Simulation summary

Within rev-vdW-DF2 with HSE06 band edges, Gd on Y's site in YAl3N4 (space group Cm) (an ordered alloy, with the pure elements as reservoirs) (remark: the guest's 4f shell is frozen; not checked against measurements) is found to have a formation energy with Fermi level in mid gap of 0.54 eV and a most stable charge with Fermi level in mid gap of 0.00 e. Within ωB97M-V/SMD//B3LYP-D4, the aqueous cleavage of the Ti-O bond of Ti(OSiH3)2(OH)-OSiH3 (a cluster model of a silicate of Ti) by HF2⁻ (3 further explicit waters, etchant at 1 mol/L, a path on which the metal first binds the new group) (remark: this method missed its lab check; includes the metal's uptake of water; the metal may hold too few waters; forms with a further bridge, which can be much lower, were left out) is found to have a Gibbs energy of the reactant complex relative to the separated reactants (25 °C) of 13.3 kJ/mol, a Gibbs energy of the first transition state relative to the separated reactants (Ti-F forms and H transfer, 25 °C) of 20.4 kJ/mol, a Gibbs energy of the first intermediate relative to the separated reactants (with the bond whole and a new group other than water on the metal, 25 °C) of -24.6 kJ/mol, a Gibbs energy of the second transition state relative to the separated reactants (Ti-F forms, 25 °C) of 7.5 kJ/mol, a Gibbs energy of the second intermediate relative to the separated reactants (with the bond whole and a new group other than water on the metal, 25 °C) of -49.1 kJ/mol and a Gibbs energy of the third transition state relative to the separated reactants (H transfer, 25 °C) of -7.5 kJ/mol. the reaction AlCpI2* → AlI2* + (Cp)* on Al/Cu-terminated η2-CuAl(001) (axes b < c < a) was studied in optB88-vdW//rev-vdW-DF2 (remark: the same calculation in rev-vdW-DF2 missed its lab check), where its energy of the transition state relative to the gas-phase reactant equals -1.79 eV. Within r2SCAN ΔSCF, an In atom (with a share of the trapped electrons; neighbours O at 2.06, 2.18 and 2.23 Å; nearest metal Zn at 2.64 Å; 1.6 Å from the defect) at an O vacancy with one H 4.2 Å away (charge -1; as H on metal; the missing O was bonded to 2 In and 2 Zn; the metals nearest to the vacant site are In at 1.6 Å, Zn at 2.0 Å, Zn at 2.5 Å, In at 3.1 Å and Zn at 3.3 Å) in amorphous In-Zn-O with In:Zn = 1:2 (remark: not checked against measurements; a learned potential made the glass; it may ionize in a larger cell; metals trap two of the electrons, and in HSE06 such forms are almost never as stable as charge +1; without the cell's charged background, about 0.2 eV higher per unit of positive charge) is found to have a core-level In 3d binding-energy shift (relative to its element's mean in the defect-free film) of -0.46 eV. HCOOH adsorbed at the bare (10-10) facet of GaN (adsorbed as the whole molecule, 1.01 per square nanometre) was studied in ωB97M-V//r2SCAN+rVV10 (remark: not checked against measurements; at best metastable, as a reacted form is lower in r2SCAN+rVV10), where its adsorption energy (negative if bound) equals -1.86 eV. Within DD-RSH-CAM, a Ni_i center in MgZnO2 (space group Pmc2_1, no. 26) (alloy with ordered site occupancies) is found to have a distance from the Ni atom to its nearest neighbour, O (charge +2) of 2.05 Å, a distance from the Ni atom to its nearest neighbour, O (charge +1) of 2.01 Å and a distance from the Ni atom to its nearest neighbour, O (charge 0) of 1.88 Å. The Va_As-Mg_Ga associate in ZB GaAs (lowest formation energy configuration for each q) was studied in HSE06, where its lowest principal value of the elastic dipole (positive if it expands the crystal) (charge -1, Fermi level at the valence band top) equals -11.0 eV, its middle principal value of the elastic dipole (positive if it expands the crystal) (charge -1, Fermi level at the valence band top) equals -10.1 eV and its highest principal value of the elastic dipole (positive if it expands the crystal) (charge -1, Fermi level at the valence band top) equals -1.6 eV. Within binary-encounter-Bethe (BEB) theory on Hartree-Fock orbitals with an ωB97M-V threshold, gaseous Ta(O)H(OiPr)2 (name: hydridodiisopropoxooxotantalum) (remark: not checked against measurements) is found to have a total electron-impact ionization cross section at 12 eV of 0.137 Å² and a total electron-impact ionization cross section at 15 eV of 1.51 Å². An O atom (bonded to 2 In and 2 Zn; 2.93 Å from the defect) at an O vacancy (charge 0; the missing O was bonded to 3 In; nearest metals In at 1.9 Å, In at 1.9 Å, In at 2.3 Å, Zn at 3.5 Å and Zn at 3.5 Å) in amorphous In-Ga-Zn oxide (In:Ga:Zn = 3:1:2) was studied in HSE06 on r2SCAN geometries (remark: such values missed their lab check; a learned potential made the glass), where its quadrupole coupling C_Q of ¹⁷O equals 2.80 MHz. an As vacancy near the interface of Al2O3 on cation-terminated In0.5Ga0.5As(001) (7.9 Å into the In0.5Ga0.5As from interface 1, the upper cation-terminated (001) face of In0.5Ga0.5As against Al2O3, at a site bonded to 2 Ga + 2 In) was studied in TASK (remark: one site in one model; not converged with the cell's size; the same calculation in HSE06 missed its lab check), where its effective correlation energy U (charge 0) equals 0.01 eV and its effective correlation energy U (charge -1) equals 0.42 eV. Within harmonic transition-state theory on rev-vdW-DF2, the reaction Si3H8* → SiH3SiHSiH3* + H* on Ni/Si-terminated NiSi(111) precovered with 1.9 acac per nm² (1.54 nm² cell, acac: acetylacetonate) (remark: this method missed its lab check on clean surfaces' barriers) is found to have a log10 of the backward rate constant in s⁻¹ (300 °C, per site at unit coverages) of 3.6. The recoil ejection of HfF from the surface of a-HfO2 carrying 6.7 OH nm⁻², 1.7 nm⁻² of which were then replaced by F (simulated at 0 K in a 1.19 nm² cell, one trajectory: HfF (5 Hf-O bonds to the surface, Hf 3.22 Å below the highest atom) kicked as a whole along the outward normal with 17.91 eV, the departing fragment being the kicked atoms plus any ligands held on them, less any that have broken away) was studied in r2SCAN molecular dynamics (remark: may be off, as the trajectory didn't conserve energy well; a learned potential made the glass), where its magnetic moment within the departing fragment's atomic spheres (at 13.3 fs) equals 0.00 μB, its magnetic moment within the departing fragment's atomic spheres (at 26.8 fs) equals 0.00 μB, its magnetic moment within the departing fragment's atomic spheres (at 41.8 fs) equals 0.00 μB, its magnetic moment within the departing fragment's atomic spheres (at 58.3 fs) equals 0.00 μB, its magnetic moment within the departing fragment's atomic spheres (at 77.8 fs) equals 0.00 μB and its magnetic moment within the departing fragment's atomic spheres (at 101.8 fs) equals 0.00 μB.